First-principles data

The W interstitial (W_{i}) in hexagonal gallium mononitride (total spin moment of 1 μB in the +3 charge state and 2 μB in the +2 charge state, with a metastable structure in the +2 charge state) was studied in DD-r2SCAN, where its ΔQ (+3/+2) equals 4.21 amu^½ Å and its maximum displacement of any atom between the q = +3 and q = +2 geometries equals 0.25 Å.
O-site Br (Br_{O}) in monoclinic hafnium dioxide (O site, CN = 3 (Hf), d_avg = 2.08 Å, M = 1 μB (q = 0), 0 μB (q = -1)) was studied in DFT-r2SCAN (remark: one charge would lose its carrier to a band), where its ΔQ (0/-1) equals 1.52 amu^½ Å and its maximum displacement of any atom between the q = 0 and q = -1 geometries equals 0.11 Å.
Within DFT-HSE06, O-site Br (Br_{O}) in corundum (aluminium oxide) (total spin moment of 1 μB in the +2 charge state and 0 μB in the +1 charge state, with a metastable structure in the +2 charge state) (remark: one charge is never the lowest (negative U)) is found to have a ΔQ (+2/+1) of 2.99 amu^½ Å and a maximum displacement of any atom between the q = +2 and q = +1 geometries of 0.26 Å.
Within DFT-HSE06, a near-interface H_i at the GaAs(001)/pseudomorphic Al0.25Ga0.75As interface (5.6 Å into the Al0.25Ga0.75As from interface 1, bonded to 1 As + 1 Ga at charge +1, bonded to 1 Al at charge -1) (remark: one site in one model; a metastable level; this method missed its lab check; includes rebonding) is found to have a ΔQ (0/-1) of 9.2 amu^½ Å.
Cd on Si's site in alpha-quartz SiO2 (P3221) (net spin 1 μB at charge -1 and 0 μB at charge -2) was studied in DFT-HSE06, where its ΔQ (-1/-2) equals 5.94 amu^½ Å and its maximum displacement of any atom between the q = -1 and q = -2 geometries equals 0.45 Å.
Within DFT-r2SCAN, a H–vacancy defect pair (H_{i}–v_{O}) in bixbyite indium sesquioxide (total spin moment of 1 μB in the +2 charge state and 0 μB in the +1 charge state, with a metastable structure in the +2 charge state) (remark: one charge is never the lowest (negative U); the pair isn't bound at some charges) is found to have a ΔQ (+2/+1) of 5.00 amu^½ Å and a maximum displacement of any atom between the q = +2 and q = +1 geometries of 1.70 Å.
Within DFT-r2SCAN, O-site P (P_{O}) in periclase (magnesium monoxide) (N↑ − N↓ equivalent to 1 μB at q = +4 and 0 μB at q = +3) (remark: it has rearranged away from the named sites; one charge is never the lowest (negative U); an unsure charge correction) is found to have a ΔQ (+4/+3) of 1.42 amu^½ Å and a maximum displacement of any atom between the q = +4 and q = +3 geometries of 0.14 Å.
Ru on Ga's site in zinc-blende GaAs (F-43m) (net spin 1 μB at charge 0 and 2 μB at charge -1) was studied in DFT-r2SCAN (remark: the spin is unsure), where its ΔQ (0/-1) equals 2.48 amu^½ Å and its maximum displacement of any atom between the q = 0 and q = -1 geometries equals 0.10 Å.
Hf at a substitutional site (Hf_{C}) in cubic diamond (carbon) (N↑ − N↓ equivalent to 1 μB at q = +1 and 0 μB at q = 0) was studied in DFT-HSE06, where its ΔQ (+1/0) equals 1.75 amu^½ Å and its maximum displacement of any atom between the q = +1 and q = 0 geometries equals 0.12 Å.
Within DD-r2SCAN, a missing Al atom (v_{Al}) in wurtzite aluminium nitride (total spin moment of 1 μB in the -2 charge state and 0 μB in the -3 charge state, with a metastable structure in the -2 charge state) is found to have a ΔQ (-2/-3) of 1.32 amu^½ Å and a maximum displacement of any atom between the q = -2 and q = -3 geometries of 0.13 Å.
Within DFT-r2SCAN, a vacancy of C in 4H-SiC (P63mc) (on the quasi-cubic site of C, net spin 1 μB at charge -1 and 0 μB at charge -2) (remark: one charge is never the lowest (negative U); this level is far from its measurements) is found to have a ΔQ (-1/-2) of 2.31 amu^½ Å and a maximum displacement of any atom between the q = -1 and q = -2 geometries of 0.34 Å.
S at a substitutional site (S_{Si}) in diamond cubic elemental silicon (#227) (N↑ − N↓ equivalent to 1 μB at q = +1 and 0 μB at q = 0) was studied in HISS, where its ΔQ (+1/0) equals 0.34 amu^½ Å and its maximum displacement of any atom between the q = +1 and q = 0 geometries equals 0.02 Å.
Pt on Ga's site in InGaZnO4 (P2/m) (with its cations ordered, net spin 0 μB at charge +1 and 1 μB at charge 0) was studied in DFT-r2SCAN, where its ΔQ (+1/0) equals 2.39 amu^½ Å and its maximum displacement of any atom between the q = +1 and q = 0 geometries equals 0.20 Å.
Within DFT-HSE06, interstitial H atom in the vicinity of the a-HfO2/a-InGaZn4O7 interface (1.8 Å deep in the amorphous HfO2 measured from interface #1, number of bonds: 1 to O for charge +1 e, 1 to Ga and 1 to Zn for charge -1 e) (remark: one site in one model; one charge is only metastable; its depth differs with its charge; this method missed its lab check; includes rebonding) is found to have a ΔQ (+1/-1) of 11.1 amu^½ Å.
Within DFT-HSE06, oxygen vacancy (V_O) close to the interface between amorphous Al2O3 and amorphous SiO2 (a-Al2O3 side, 5.4 Å from interface 2, site with 2 Al nearest neighbors) (remark: one site in one model; a nearby site is lower; a lower state of another sort isn't counted; includes a wider rearrangement of the stack; not converged with the cell's size; a lower structure may be missing; this method missed its lab check; includes rebonding) is found to have a ΔQ (+2/0) of 29.6 amu^½ Å.
Within DFT-HSE06, Si-site Pt (Pt_{Si}) in β-trisilicon tetranitride (N↑ − N↓ equivalent to 1 μB at q = +1 and 0 μB at q = 0) is found to have a ΔQ (+1/0) of 1.50 amu^½ Å and a maximum displacement of any atom between the q = +1 and q = 0 geometries of 0.09 Å.
V_N near the Si3N4/Si(111) interface (a-Si3N4 side, 2.9 Å from interface 2, site with 3 Si nearest neighbors) was studied in DFT-HSE06 (remark: one site in one model; one charge is only metastable; includes a wider rearrangement of the stack; this method missed its lab check; includes rebonding), where its ΔQ (0/-1) equals 15.4 amu^½ Å.
Pt at a substitutional site (Pt_{Ge}) in germanium-I (N↑ − N↓ equivalent to 1 μB at q = -1 and 0 μB at q = -2) was studied in DD-r2SCAN (remark: the spin is unsure), where its ΔQ (-1/-2) equals 3.29 amu^½ Å and its maximum displacement of any atom between the q = -1 and q = -2 geometries equals 0.14 Å.
Within DD-r2SCAN, Zn on La's site in hexagonal La2O3 (P-3m1) (net spin 3 μB at charge +2 and 2 μB at charge +1) (remark: the same atoms are lower as another defect; the spin is unsure) is found to have a ΔQ (+2/+1) of 3.54 amu^½ Å and a maximum displacement of any atom between the q = +2 and q = +1 geometries of 0.17 Å.
interstitial H near the Al2O3/GaN(0001) interface (2.0 Å into amorphous Al2O3 from interface 2, N face (000-1) of GaN against Al2O3, bonded to 1 O at charge +1 and to 2 Al at charge -1) was studied in DFT-HSE06 (remark: one site in one model; its depth differs with its charge; this method missed its lab check; includes rebonding), where its ΔQ (+1/-1) equals 12.3 amu^½ Å.
Within DFT-HSE06, the C interstitial (C_{i}) in beta-gallia (#12) (total spin moment of 1 μB in the +1 charge state and 0 μB in the 0 charge state, with a metastable structure in the +1 charge state) (remark: one charge is never the lowest (negative U)) is found to have a ΔQ (+1/0) of 2.34 amu^½ Å and a maximum displacement of any atom between the q = +1 and q = 0 geometries of 0.18 Å.
A missing Si atom (v_{Si}) in zircon-type hafnium(IV) silicate (total spin moment of 4 μB in the +2 charge state and 3 μB in the +1 charge state, with a metastable structure in the +1 charge state) was studied in DFT-HSE06 (remark: the same atoms are lower as another defect), where its ΔQ (+2/+1) equals 2.83 amu^½ Å and its maximum displacement of any atom between the q = +2 and q = +1 geometries equals 0.15 Å.
Within DFT-HSE06, an N vacancy near the Si3N4/polar-Al0.25Ga0.75N interfaces (depth 5.3 Å in a-Si3N4 from interface 2 with the N face (000-1) of Al0.25Ga0.75N, site with 3 Si neighbours) (remark: one site in one model; includes a wider rearrangement of the stack; this method missed its lab check; includes rebonding) is found to have a ΔQ (+1/-1) of 18.5 amu^½ Å.
Hg on Si's site in zinc-blende SiGe (F-43m) (an ordered alloy, net spin 3 μB at charge +1 and 2 μB at charge 0) was studied in DFT-r2SCAN (remark: the spin is unsure; a lower electronic state was found; one charge would lose its carrier to a band), where its ΔQ (+1/0) equals 0.84 amu^½ Å and its maximum displacement of any atom between the q = +1 and q = 0 geometries equals 0.04 Å.
Within DFT-HSE06, interstitial O near the interface of amorphous SiO2 on amorphous InGaZnO4 (1.7 Å into the amorphous InGaZnO4 from interface 2, bonded to 1 O at charge +2, bonded to 1 Ga + 1 In + 1 Zn at charge -2) (remark: one site in one model; one charge is only metastable; the glass itself may hold the carrier; not converged with the cell's size; this method missed its lab check; includes rebonding) is found to have a ΔQ (0/-1) of 19.2 amu^½ Å.
oxygen vacancy (V_O) close to the interface between amorphous HfO2 and amorphous InGa3Zn2O8 (z = 6.3 Å into a-InGa3Zn2O8 (z = 0 at interface 1), bonding neighbors: 2 Ga, 1 In) was studied in DFT-HSE06 (remark: one site in one model; the glass itself may hold the carrier; a nearby site is lower; a lower state of another sort isn't counted; a lower structure may be missing; this method missed its lab check; includes rebonding), where its ΔQ (+2/0) equals 24.3 amu^½ Å.
Within DFT-HSE06, V_O near the GeO2/Ge(001) interface (a-GeO2 side, 4.9 Å from interface 2, site with 2 Ge nearest neighbors) (remark: one site in one model; one charge is only metastable; this method missed its lab check; includes rebonding) is found to have a ΔQ (0/-1) of 13.9 amu^½ Å.
Within DD-r2SCAN, the N interstitial (N_{i}) in B4 zinc monoxide (total spin moment of 1 μB in the +2 charge state and 2 μB in the +1 charge state, with a metastable structure in the +2 charge state) (remark: one charge is never the lowest (negative U)) is found to have a ΔQ (+2/+1) of 4.07 amu^½ Å and a maximum displacement of any atom between the q = +2 and q = +1 geometries of 0.30 Å.